Calculated properties

We ran r2SCAN meta-GGA on trigonal Fe2Co3Ge (space group #164) and found that its modulus of rigidity (G) is 108 GPa and its E-modulus is 274 GPa.
When monoclinic Ti2Cr2C3 (space group #12) is calculated with r2SCAN meta-GGA, the modulus of rigidity (G) is 137 GPa and the E-modulus is 334 GPa.
We ran r2SCAN meta-GGA on Pd2Te3 (space group R-3m) and found that its modulus of rigidity (G) is 24 GPa and its E-modulus is 62 GPa.
When Sc3BC3 (space group C2/m) is calculated with r2SCAN meta-GGA, the modulus of rigidity (G) is 50 GPa and the E-modulus is 134 GPa.
When ZnBe31O32 (space group Fmm2) is calculated with r2SCAN meta-GGA, the modulus of rigidity (G) is 133 GPa and the E-modulus is 328 GPa.
When triclinic Al7SbSi16O42(O2)3 (space group #1) is calculated with r2SCAN+rVV10, the modulus of rigidity (G) is 40 GPa and the E-modulus is 97 GPa.
When triclinic C5H8O5N2 (space group #2) is calculated with r2SCAN+rVV10, the modulus of rigidity (G) is 10 GPa and the E-modulus is 27 GPa.
When BeGeSb2 (space group I-42d) is calculated with r2SCAN+rVV10, the modulus of rigidity (G) is 42 GPa and the E-modulus is 102 GPa.